orthorhombic Cu2GeS2Te (space group Imm2) was studied in SG4, where its lowest optical phonon at the zone centre (negative if imaginary) equals 63.98 cm⁻¹. Within PET-OMAD-S (machine-learned potential), monoclinic HgMg2C3N6 (space group C2/m) is found to have a lowest optical phonon at the zone centre (negative if imaginary) of 76.78 cm⁻¹. tetragonal In4BaGeSi2 (space group P4/mmm) was studied in SevenNet-0 (machine-learned potential), where its lowest optical phonon at the zone centre (negative if imaginary) equals 28.67 cm⁻¹. CdGeTeO6 (space group P312) was studied in SevenNet-l3i5 (machine-learned potential), where its lowest optical phonon at the zone centre (negative if imaginary) equals 111.3 cm⁻¹.